ZnIn17Al18P36 (Pm) by r2SCANh → total magnetic moment per atom 0.00 μB/atom
V$_6$MnSi (Pm$\bar{3}$) by r2SCAN → total magnetic moment per atom 0.01 μB/atom
ordered CdSe$_{0.25}$S$_{0.75}$ (Pmn2$_1$) by HSE06+D3 → total magnetic moment per atom 0.00 μB/atom
GdBiSe$_3$ (R3m) by r2SCAN+rVV10 (remark: the magnetic order is undecided) → total magnetic moment per atom 1.40 μB/atom
Ni$_2$Te (P4/nmm) by r2SCAN+rVV10 → total magnetic moment per atom 0.00 μB/atom
SrCeIr4Ge4 (P4/mmm) by r2SCAN (remark: the magnetic order is undecided) → total magnetic moment per atom 0.00 μB/atom
ScIrAl5 (P4/mmm) by r2SCAN → total magnetic moment per atom 0.00 μB/atom
Ca$_2$Ga$_2$O$_5$ (Pbca) by r2SCAN → total magnetic moment per atom 0.00 μB/atom
Gd7MnSc8O16 (R-3m) by r2SCAN (remark: the magnetic order is undecided) → total magnetic moment per atom 0.38 μB/atom
MgZn2O3 (Imm2) by r2SCANh → total magnetic moment per atom 0.00 μB/atom
Zr$_3$TaN$_4$ (P$\bar{6}$m2) by r2SCAN → total magnetic moment per atom 0.00 μB/atom
Zr2PbC (P63/mmc) by PBEsol → total magnetic moment per atom 0.00 μB/atom